First-principles data

r2SCAN+rVV10 gives a (112)-oriented surface of Li12InAl3Sb8 (P-4, no. 81) (remark: may be polar) a surface energy of 0.55 J/m².
DFT (r2SCAN) gives a (104)-oriented surface of AcPd2As2 (I4/mmm, no. 139) a surface energy of 0.77 J/m².